DFT results

Calculations on the PmAl<sub>3</sub> (30-31) surface (P6<sub>3</sub>/mmc) with r²SCAN yield a surface energy per unit area of 1.27 J m⁻². With r²SCAN, we obtain for lithium borocarbide (LiBC) (P6<sub>3</sub>/mmc) a theoretical band gap of 1.10 eV.